First-principles data

With r²SCAN, we obtain for AlIrO₄ (space group No. 65) an a of 6.223 angstrom, a b lattice parameter of 6.293 angstrom, a length of lattice vector c of 3.011 angstrom, a calculated density of 7.976 g/cc and an average nearest-neighbor distance of 1.910 angstrom.
With r2SCAN+rVV10, we obtain for OsTlOCl4 (space group C2/m) (+2% biaxial strain in the (100) plane) an a of 11.69 angstrom, a b lattice parameter of 3.756 angstrom, a length of lattice vector c of 7.443 angstrom, a calculated density of 5.968 g/cc, an average nearest-neighbor distance of 2.325 angstrom and a shortest center-to-vertex distance in the Os coordination polyhedron of 1.878 angstrom.
As measured, LaScO3 (perovskite, Pnma) has a density of 5.786 g/cm³ (from unit-cell volume). With HSE, we obtain for LaScO3 (space group P63/mmc) an a of 3.749 angstrom, a length of lattice vector c of 12.31 angstrom, a calculated density of 5.136 g/cc and an average nearest-neighbor distance of 2.127 angstrom.
With r²SCAN, we obtain for SnPbSSe (space group No. 160) (-3% (0001) biaxial strain) an a of 4.113 angstrom.